formula & space group & system & functional & remark & largest atomic spin magnetic moment [μ_B] \\
\hline
perovskite RbMnF$_{3}$ & - & - & LDA & - & 4.310 \\
cubic MnFeIn$_{4}$O$_{8}$ & F$\bar{4}$3m, No. 216 & -1% (001) biaxial strain & PW91 & not the ground state & 4.558 \\